rutile TiO2 (P42/mnm), Tc on Ti's site, charge 0, spin 3/2, about D2h symmetry, nucleus: Ti with 6 O at 1.93 to 2.00 Å, 2.98 Å from the atom with the most spin, mean of 2 alike by r2SCAN on HSE06 geometries (remark: not checked against measurements) => CQ(⁴⁷Ti) -17.2 MHz